With rev-vdW-DF2, we obtain for Ta(N(CH3)2)2 adsorbed on N-terminated ε-TaN(10-11) a shortest Ta–N bond length between adsorbate and surface of 1.98 angstrom, a shortest adsorbate-surface Ta-Ta bond length of 2.83 angstrom, a shortest N–Ta bond length between adsorbate and surface of 2.19 angstrom, a Ta–C bond length in the adsorbate of 2.68 angstrom, a longest tantalum-nitrogen bond length in the adsorbate of 2.18 angstrom and a longest carbon-nitrogen bond length in the adsorbate of 1.48 angstrom.